Computed values

Co(0001) on C(110) (diamond structure) by r²SCAN+rVV10 (remark: this method failed its lab check) => work of separation 4.58 J/m², work of adhesion (at most twice the metal's surface energy) 4.58 J/m²; vs observed: Co on C (graphite): work of adhesion 3.2 J/m² (1773 K, liquid metal, contact angle)
TiP2S6 (100) with a Pt (110) overlayer by r²SCAN+rVV10 with HSE06 band edges (remark: this method failed a lab check: a barrier's change between two metals on one substrate) => electron barrier 0.54 eV, hole barrier 1.79 eV